| Crystal | Symmetry | Case | Method | Result | lab value |
|---|---|---|---|---|---|
| RbLiCuBr4 | No. 119 | - | PBE | density of states within about 0.2 eV of the Fermi level 0.402 states/eV per atom | - |
| D022 Mn3Ga | I4/mmm | +3% uniaxial strain along [100], other dimensions held | PBE | net moment 0.4 μB/atom | unstrained Mn3Ga (D0_22, I4/mmm): saturation moment per atom = 0.1 μB |
| TiTaW | No. 74 | uniaxial [001] strain of -1.2% | EAM (force field) | volume 18 Å³/atom | - |
| AlGaO3 | No. 62 | - | PBEsol | energy of formation -2.4 eV/atom | - |